First-principles data

crystal & system & method & remark & result \\
\hline
regular In-O bond near the interface of a-Al2O3 deposited on bixbyite In2O3(001) & 0.6 Å into the bixbyite In2O3 from interface 2, total charge 0, reaction: In-O + H2O → In-OH + H-O & r2SCAN+rVV10 & one path at one site in one model; not checked against measurements & ETS − E(site⁰) − E(H2O, gas) 0.85 eV; final-state energy relative to the isolated neutral site and gas-phase H2O 0.58 eV \\
ordinary In–O bond in the vicinity of the interface of amorphous Al2O3 on amorphous InGaZn4O7 & 2.0 Å into the amorphous InGaZn4O7 from interface 2, total charge 0, reaction: In-O + H2O → In-OH + H-O & r2SCAN+rVV10 & one path at one site in one model; more than one step, with one saddle converged; not checked against measurements & ETS − E(site⁰) − E(H2O, gas) 0.55 eV \\